Within PET-OMat-S (machine-learned potential), TiTaMn (#107) is found to have a bulk modulus of 178 GPa.

Within SevenNet-0 (machine-learned potential), Al2SiTe (#122) is found to have a bulk modulus of 48 GPa.

Within PET-OMat-S (machine-learned potential), DyAu2Al2 (P4/nmm) is found to have a bulk modulus of 100 GPa.

La3Co2Ga3 (#12) was studied in PBEsol, where its bulk modulus equals 71 GPa.

Zr3Co3Zn2Hg (#38) was studied in PBEsol, where its bulk modulus equals 149 GPa.

Within PBEsol, Rh3NiB2 (#12) is found to have a bulk modulus of 251 GPa.

Fr2HCl (#166) was studied in PET-MAD-S 1.6 (machine-learned potential), where its bulk modulus equals 12 GPa.

Within PBEsol, Cd3HgS4 (#38) is found to have a bulk modulus of 56 GPa.

CsAsF4 (#5) was studied in PET-MAD-S 1.6 (machine-learned potential), where its bulk modulus equals 18 GPa.

Within EAM (force field), FePt4 (#87) is found to have a bulk modulus of 283 GPa.

Ca2Zn2CuAl (#63) was studied in r2SCAN, where its bulk modulus equals 60 GPa.

Within SevenNet-0+D3(BJ) (machine-learned potential), Ba3HfSn2O9 (#164) is found to have a bulk modulus of 148 GPa.